| crystal | system | theory | remark | (+1/0) charge transition level above the VBM of amorphous InGaZn$_{4}$O$_{7}$ [eV] |
|---|---|---|---|---|
| an O vacancy near the interface of amorphous Al2O3 on amorphous InGaZn4O7 | 6.7 Å into the amorphous InGaZn4O7 from interface 2, at a site bonded to 1 Ga + 1 In + 1 Zn | r2SCAN | one site in one model; a metastable level in HSE06; the glass itself may hold the carrier; the same calculation in HSE06 missed its lab check | 0.64 |